First-principles data

Formula	Space group	Functional	Remark	Maximum zone-center phonon frequency (no LO-TO splitting) [cm-1]
ZnLaSi	I4₁md	r2SCAN meta-GGA	without LO-TO splitting	313